Compound; Symmetry; Case; Method; Average isomer shift relative to Ir metal [mm/s]
NiIr2Cu; P4mm; Ir-193 Mossbauer data; r2SCAN meta-GGA; 0.26
NbMo4Ir5; P4/mmm; Ir-193 Mossbauer data; r2SCAN meta-GGA; 1.03
MgIr7; Fm-3m; 193Ir Mössbauer spectrum; r2SCAN meta-GGA; 0.21
CaTi2Ir3; P4/mmm; Ir-193 Mossbauer data; r2SCAN meta-GGA; 1.26
Ir4Ga8B; I41/acd; Ir-193 Mossbauer data; r2SCAN meta-GGA; -0.22
Sr2Ir3PtSb4; P-4m2; Ir-193 Mossbauer data; r2SCAN meta-GGA; -0.31
Mg2Ir3Ge2; R-3m; Ir-193 Mossbauer data; r2SCAN meta-GGA; -0.37
Fe2Rh3Ir5; C2/m; Ir-193 Mossbauer data; r2SCAN meta-GGA; 0.50
IrGa; C2/m; 193Ir Mössbauer spectrum; r2SCAN meta-GGA; -1.16
MnRu2Ir5; I4/mmm; Ir-193 Mossbauer data; r2SCAN meta-GGA; 0.55
La3Rh2Ir7; R-3m; Ir-193 Mossbauer data; r2SCAN meta-GGA; 1.17
ordered CaIrGa0.5Al1.5; Cm; Ir-193 Mossbauer data; r2SCAN meta-GGA; 1.21
Sr2Ir3PdSn4; P-4m2; Ir-193 Mossbauer data; r2SCAN meta-GGA; 0.17
HfIrSn; P-62m; Ir-193 Mossbauer data; r2SCAN meta-GGA; 0.61
Zr2CoIr2CuAl2; P-4m2; Ir-193 Mossbauer data; r2SCAN meta-GGA; 1.25
Y2Ir4Ga3Ge; P-4m2; Ir-193 Mossbauer data; r2SCAN meta-GGA; 0.45
Hf5Ir3; P6122; Ir-193 Mossbauer data; r2SCAN meta-GGA; 2.03
Rh7Ir3; C2/m; 193Ir Mössbauer spectrum; r2SCAN meta-GGA; 0.62
LaIr2GaSi; P4/nmm; Ir-193 Mossbauer data; r2SCAN meta-GGA; 0.63
CaIr2Ge2; P4/nmm; 193Ir Mössbauer spectrum; r2SCAN meta-GGA; 0.22
Ba2CoIr3O12; C2/m; Ir-193 Mossbauer data; r2SCAN meta-GGA; 0.36
Fe13Ir3; Amm2; Ir-193 Mossbauer data; r2SCAN meta-GGA; 0.71
V2Rh3Ir3; Pmmm; Ir-193 Mossbauer data; r2SCAN meta-GGA; 0.98
Hf4Ir7Ge6; Im-3m; Ir-193 Mossbauer data; r2SCAN meta-GGA; -0.40
Ra4YIr3O12; R-3m; Ir-193 Mossbauer data; r2SCAN meta-GGA; -0.61
Ba14Ir3Au6; P3m1; Ir-193 Mossbauer data; r2SCAN meta-GGA; 2.82
Ti5Ir6Cu; Immm; 193Ir Mössbauer spectrum; r2SCAN meta-GGA; 1.13
Sc3CoIr2; Cmmm; Ir-193 Mossbauer data; r2SCAN meta-GGA; 1.39
UIr2Ge2; P4/nmm; Ir-193 Mossbauer data; r2SCAN meta-GGA; 0.15
La2Ir4GeSb3; P-4m2; Ir-193 Mossbauer data; r2SCAN meta-GGA; -0.59
Ti6Ir5Cu; Immm; Ir-193 Mossbauer data; r2SCAN meta-GGA; 1.54
NiIr3Sb8; P2/m; Ir-193 Mossbauer data; r2SCAN meta-GGA; -0.13